DFT-r2SCAN run on rock-salt ScP, neutral P vacancy defect (VP), periodic cell with 32 atoms finished: average nearest-neighbor outward relaxation at the defect site = 0.066 Å, largest host-atom relaxation distance = 0.066 Å
LAK run on cubic LiBa₄Ta₃O₁₂ (Im3̄m, no. 229), neutral H at an interstitial site (Hᵢ), 40-atom host supercell, chemical potentials taken from the elemental phases (remark: doubtful: it includes the strain energy of another functional's geometry) finished: defect formation energy = 1.68 eV
rVV10 run on Ag2RhBr6 (P-31m) finished: electronic DOS in a window of about ±0.2 eV centered on the Fermi energy = 0.928 states/eV per atom, elastic tensor component C11 = 47.39 GPa, elastic tensor component C12 = 28.77 GPa, elastic tensor component C13 = 14.79 GPa, elastic tensor component C33 = 29.90 GPa, elastic tensor component C44 = -0.12 GPa
HSEsol run on (110)-oriented monoclinic W₄Mo₃ surface (C2/m, no. 12), film thickness 4.3 Å finished: workfunction = 4.70 eV
DFT-HSE06 run on monoclinic InAl₇PAs₇ (Cm, no. 8), neutral H at an interstitial site (Hᵢ), 32-atom host supercell, chemical potentials taken from the elemental phases (remark: doubtful: it includes the strain energy of another functional's geometry) finished: defect formation energy = 2.11 eV
DFT-r2SCAN run on hexagonal Hf₆AgSb₂ (P6̄2m, no. 189) finished: formation enthalpy = -0.35 eV/atom
DFT-r2SCAN run on hexagonal MgCu₆Al (P6̄m2, no. 187), neutral Mg on the Cu site (MgCu) (site 1 of 2), periodic cell with 24 atoms finished: average nearest-neighbor outward relaxation at the defect site = 0.054 Å, largest host-atom relaxation distance = 0.103 Å
PET-OMat-S (machine-learned potential) run on orthorhombic Ag₃Sn (Cmcm, no. 63) finished: formation enthalpy = 0.02 eV/atom [experimental value: Ag3Sn (Pmmn): formation enthalpy = -16.8 kJ/mol, or -0.0435 eV/atom (298 K)]
DFT-r2SCAN run on tetragonal SrAuBi₂ (P4/nmm, no. 129) finished: electronic DOS in a window of about ±0.2 eV centered on the Fermi energy = 0.518 states/eV per atom
PET-OMAD-S (machine-learned potential) run on monoclinic Ti₈Si₂CN₃ (Cm, no. 8) finished: shear modulus (VRH average) = 108.3 GPa, VRH Young's modulus = 272.3 GPa, max. Γ phonon freq. (computed cell) = 634.8 1/cm, energy of mixing ΔE_mix (reference states: Ti₄SiN₂ and Ti₄SiC₂, both in space group Cmcm) = -6.563 meV per atom, Hill-averaged Poisson ratio = 0.257, speed of sound (longitudinal, polycrystalline) = 8.223 km s⁻¹
DFT-PBEsol run on trigonal Ta₆CN₂ (P3̄m1, no. 164), neutral Ta vacancy defect (VTa) (site 2 of 3), periodic cell with 36 atoms finished: electronic DOS in a window of about ±0.4 eV centered on the Fermi energy = 0.410 states/eV per atom
SOGGA11-X run on KYIn2Cl6 (R3), neutral In vacancy (site 2 of 2), 30-atom cell finished: calculated gap between the highest occupied and lowest unoccupied levels = 2.780 eV, cell spin magnetic moment = 1 Bohr magnetons, largest local spin magnetic moment μ_spin = 0.489 Bohr magnetons
HISS run on (112̄0)-oriented hexagonal V₄InC₂As surface (P6̄m2, no. 187), film thickness 6.0 Å finished: electronic DOS in a window of about ±0.2 eV centered on the Fermi energy = 0.434 states/eV per atom
LAK run on rhombohedral PbSnSe₂ (R3m, no. 160), sheet, N = 3 layers finished: calculated E_gap = 0.00 eV
r2SCAN+rVV10 run on CaMnCl6 (C2), neutral Cl vacancy (site 2 of 3), 32-atom cell finished: cell spin magnetic moment = 13 Bohr magnetons, largest local spin magnetic moment μ_spin = 3.662 Bohr magnetons
DFT-r2SCAN run on orthorhombic Co₂PtCu₅ (Cmmm, no. 65), neutral Pt on the Co site (PtCo) (next to 2 Co, 8 Cu and 2 Pt), 32-atom host supercell, chemical potentials taken from the elemental phases finished: defect formation energy = -0.70 eV